Calculated properties

compound	space group	functional	net moment [μB per atom]
Cr2Fe3O8	Cmce, no. 64	PBE+U	0.8
SrMn3O7	Pmmn, no. 59	r2SCAN	0.0